Q: What does HSE06 + Boltzmann transport with a constant relaxation time give for SrIn3 in P6_3/mmc (geometry optimized at the r²SCAN level) (remark: the same calculation in r2SCAN missed its lab check on Hall coefficients for a constant mean free path)?
A: The weak-field ordinary Hall coefficient at 295 K with the magnetic field along the a axis is 0.525 ×10⁻¹⁰ m³/C, the 295 K low-field ordinary Hall coefficient (B along c, electrons negative, holes positive) is 6.16 ×10⁻¹⁰ m³/C and the directional mean of the ordinary Hall coefficient for ω_cτ ≪ 1 at 295 K (R_H < 0 for electrons) is 2.40 ×10⁻¹⁰ m³/C.

Q: What does r2SCAN + spin-orbit coupling + Boltzmann transport with a constant mean free path give for Pt5AgP in P4/mmm (geometry optimized at the r²SCAN level) (remark: the same calculation in r2SCAN missed its lab check; the lattice has imaginary phonons at 295 K in one or more functionals; the mean Hall coefficient's sign depends on the scattering that is assumed)?
A: The weak-field ordinary Hall coefficient at 295 K with the magnetic field along the a axis is 0.028 ×10⁻¹⁰ m³/C, the 295 K low-field ordinary Hall coefficient (B along c, electrons negative, holes positive) is 0.357 ×10⁻¹⁰ m³/C and the directional mean of the ordinary Hall coefficient for ω_cτ ≪ 1 at 295 K (R_H < 0 for electrons) is 0.138 ×10⁻¹⁰ m³/C.

Task: estimate the r2SCAN + spin-orbit coupling + Boltzmann transport with a constant relaxation time result for LuAgSi in P-62m (geometry optimized at the r²SCAN level) (remark: the same calculation in r2SCAN missed its lab check on Hall coefficients for a constant mean free path; so anisotropic that a polycrystal's value can lie far from the mean).
Answer: weak-field ordinary Hall coefficient at 295 K with the magnetic field along the a axis -46.8 ×10⁻¹⁰ m³/C, 295 K low-field ordinary Hall coefficient (B along c, electrons negative, holes positive) 59.0 ×10⁻¹⁰ m³/C and directional mean of the ordinary Hall coefficient for ω_cτ ≪ 1 at 295 K (R_H < 0 for electrons) -11.5 ×10⁻¹⁰ m³/C

Task: estimate the r2SCAN + Boltzmann transport with a constant mean free path result for A15 trimolybdenum silicide in Pm-3n (geometry optimized at the r²SCAN level) (remark: this method missed its lab check; the mean Hall coefficient's sign depends on the scattering that is assumed; the bands' parts of the mean Hall coefficient nearly cancel, so unequal scattering could change even its sign).
Answer: normal Hall coefficient at 295 K (low field, negative for n-type conduction) -0.616 ×10⁻¹⁰ m³/C